DFT results

r2SCAN+D4 predicts that W7Sb8S14 (P3) has a computed band gap of 0.74 eV.
DFT (r2SCAN) predicts that the (001) surface of La2Os (Pnma) (remark: on (001), C next to La, H to La and Os) has a barrier to splitting gaseous CH4 in r2SCAN of 0.66 eV, a barrier to splitting adsorbed CH4 in r2SCAN of 0.78 eV, a transition-state energy for splitting CH4 in r2SCAN of 0.66 eV and an energy of CH4's fragments side by side in r2SCAN of -0.60 eV.
DFT (r2SCAN) gives HfTi4C4As (P-6m2) (rich: C) a surface energy of the lowest termination of the easiest face at the C-rich limit of 0.58 J/m² and a work function of the lowest termination of the easiest face at the C-rich limit of 5.47 eV.
r2SCANh gives Ca$_{7}$PtTa$_{16}$O$_{48}$ (#139) a formation energy of -3.13 eV/atom.
RPBE predicts that the Ti$_{2}$CuHg(001) surface (#129) (remark: on (001), next to Hg) has an energy of H2O's fragments side by side in RPBE of 1.44 eV.
DFT (r2SCAN) predicts that the ordered Hf$_{0.5}$Ti$_{0.5}$W$_{2}$(110) surface (#216) has a surface energy of 3.24 J/m2.
r2SCAN+rVV10 gives LaI$_{2}$Cl (#63) a volume of 36.3 Å³/atom.
hybrid DFT (HSE06) gives Ca$_{2}$TiO$_{4}$ (#139) a computed band gap of 3.45 eV.
hybrid DFT (HSE06) gives Ga$_{23}$Ge$_{2}$As$_{11}$P$_{12}$ (#156) (NSP calculation) a volume of 21.7 Å³/atom.
DFT (r2SCAN) predicts that the (001) surface of Cs2Li2SiO4 (P-1) has a surface energy of 0.30 J/m2.
DFT (r2SCAN) gives PtTa$_{2}$O$_{7}$ (#15) a bulk modulus of 159 GPa.
DFT (r2SCAN) predicts that the Pd$_{4}$AgHg$_{3}$(011) surface (#65) has a surface energy of 1.01 J/m2.